Calculated properties

Task: estimate the RPBE + transition-state theory with r2SCAN vibrations result for PdSi [Pnma, No. 62] (0.2 atomic percent excess palladium) (remark: the same calculation in r2SCAN missed its lab check on diffusion in compounds; a lower path may exist).
Answer: diffusion activation energy Q of Pd along [100] for net transport, not tracer diffusion, at 300 °C 1.27 eV, lg D of Pd parallel to a at 100 °C, mass-transport diffusivity rather than tracer diffusivity, D in cm² s⁻¹ -23.6, lg D of Pd parallel to a at 300 °C, mass-transport diffusivity rather than tracer diffusivity, D in cm² s⁻¹ -17.5 and lg D of Pd parallel to a at 400 °C, mass-transport diffusivity rather than tracer diffusivity, D in cm² s⁻¹ -15.9